Simulation summary

At the SevenNet-l3i5 (machine-learned potential) level, As substituting for Te in pyrite-type MgTe2 (space group Pa-3) (1 in 16) shows a substitutional energy of 0.75 eV.

According to r2SCAN+D3(BJ), a sheet of Ga2TeSe (space group P3m1) (3 layers) (remark: doubtful) has a VBM depth below vacuum of 5.43 eV.

At the r2SCAN level, substitutional vanadium on the Mo site in orthorhombic W2MoSi6 (space group C222, orthorhombic) (1 in 4) shows a substitutional energy of -0.29 eV.

According to r2SCAN, the (11-20) surface plane of trigonal YScInN3 (space group P3m1, trigonal) (6.7 Å film) has a VBM depth below vacuum of 3.88 eV.

At the PBE level, CsTl3Pb4Br12 (space group Pm) shows an average volume per atom of 38.2 Å³ per atom.

According to PET-OMat-S (machine-learned potential), rhombohedral Sr2Pd3Pt (space group R-3m, rhombohedral) has an E_f of -0.70 eV atom⁻¹.

According to PBEsol, the (10-10) surface plane of rhombohedral PbCdS2 (space group R-3m, rhombohedral) (4.6 Å film) has an average nearest-neighbor distance ⟨d_NN⟩ of 2.587 Å, a film thickness measured between the outermost atomic centers of 3.332 Å and a shortest interatomic distance of 2.474 Å.

According to MACE-MPA-0 (machine-learned potential), Ge_Sb in tetragonal CuMnSb (space group I-4m2, tetragonal) (1 in 8) has a substitutional energy of 0.09 eV.

According to MACE-MPA-0 (machine-learned potential), the (11-20) surface plane of rhombohedral Hg3Zn2SeTe4 (space group R3m, rhombohedral) (6.6 Å film) has a specific surface energy of 0.10 J/m2.

According to PBEsol, the (11-20) surface plane of rhombohedral Cd2STe (space group R3m, rhombohedral) (6.7 Å film) has a CBM depth below vacuum of 4.13 eV.

According to PBE, H_i^× in trigonal HfZrTi2S8 (space group P3m1, trigonal) (36-atom cell, from the pure elements) (remark: doubtful: it includes the strain energy of another functional's geometry) has an E_f of 0.18 eV.

At the PBE0@PBE level, the (010) surface plane of monoclinic Al2GeSiO7 (space group Cm, monoclinic) (7.8 Å film) shows a CBM depth below vacuum of 3.54 eV.

According to PBEsol, the (0001) surface plane of χ-WCo3 (6.1 Å film) has an average nearest-neighbor distance ⟨d_NN⟩ of 2.457 Å, a film thickness measured between the outermost atomic centers of 4.003 Å and a shortest interatomic distance of 2.444 Å.

At the r2SCAN level, V_Hf^× (next to 6 N) in cubic Hf4CN3 (space group Pm-3m, cubic) (32-atom cell, from the pure elements) shows an E_f of 2.22 eV.

At the AM05 level, V_Pd^× (site 2 of 2) in tetragonal Pd3Cu (space group I4/mmm, tetragonal) (32-atom cell, Cu-rich) (remark: doubtful: it includes the strain energy of another functional's geometry) shows an E_f of 1.60 eV.

At the PBE level, rock-salt ZnS (space group Fm-3m) shows a highest Gamma-point phonon wavenumber of the calculated cell of 264.7 1/cm.

At the HSE06@PBE level, P_S (site 3 of 7) in trigonal Sn4S7Se (space group P3m1, trigonal) (1 in 21) shows a theoretical maximum bandgap in the neighbourhood of the Fermi energy of 0.833 eV, a theoretical ε(lowest unoccupied) − ε(highest occupied) of 0.833 eV, a total spin magnetic moment of the cell of 1 μ_B and a largest single-site spin moment (m_max) of 0.215 μ_B.

According to rev-vdW-DF2, monoclinic AlBN2 (space group Cm, monoclinic) has a theoretical maximum bandgap in the neighbourhood of the Fermi energy of 2.979 eV and a theoretical ε(lowest unoccupied) − ε(highest occupied) of 2.979 eV.

At the r2SCAN level, the (0001) surface of beta-Si3N4 (space group P63/m) (4.4 Å film) shows a VBM depth below vacuum of 6.03 eV.

At the MACE-MPA-0 (machine-learned potential) level, Se_Br in cubic K2PtBr6 (1 in 24) shows a substitutional energy of 1.50 eV.

According to PBE+rVV10L, Zr substituting for Hf in HfTiSi2 (space group Pmn21) (12.5% Zr) has a density of electronic states g(E) within roughly 0.4 eV on either side of the Fermi level of 0.360 states/eV per atom.

According to PBEsol, the (110) surface plane of alpha-Fe (5.9 Å film) has an electron work function of 5.03 eV. In experiments on the (110) surface of Fe (Im-3m), the work function is 5 eV (single crystal, (110) face).

According to PBE, V_Nb^× (next to 2 C and 4 N) in orthorhombic Nb2CN (space group Pmm2, orthorhombic) (32-atom cell, from the pure elements) has an E_f of 3.95 eV.

According to HSE06@PBE, rhombohedral MgCdS2 (space group R3m, rhombohedral) has a theoretical band gap E_g of 2.84 eV.

At the PBEsol level, the (001) surface of rock-salt ZrN (space group Fm-3m) (20.4 Å film) shows a density of electronic states g(E) within roughly 0.2 eV on either side of the Fermi level of 0.345 states/eV per atom.

At the PBE level, monoclinic In2AlGa3N6 (space group Cm, monoclinic) shows an electron band mass of 0.12 m_e.

At the MACE-MPA-0 (machine-learned potential) level, tetragonal Ba3PbTi4O12 (space group I4mm, tetragonal) shows an average volume per atom of 13.5 Å³ per atom.

According to HSE06@PBE, a sheet of Sn3ZnO4 (space group Pmm2) (2 layers) has a theoretical direct band gap of 2.266 eV.

According to PBEsol, Sb_In^× in tetragonal In2AlSb3 (space group I-4m2, tetragonal) (30-atom cell, from the pure elements) has an E_f of 1.44 eV.

According to PBE, monoclinic Cs5AgSeS2 (space group Cm, monoclinic) has a theoretical band gap E_g of 0.85 eV.

According to PBE, Si2CGe (space group Cm) has a density of electronic states g(E) within roughly 0.4 eV on either side of the Fermi level of 0.099 states/eV per atom.

According to optB88-vdW, trigonal MoW2N3 (space group P31c, trigonal) has a density of electronic states g(E) within roughly 0.4 eV on either side of the Fermi level of 0.558 states/eV per atom.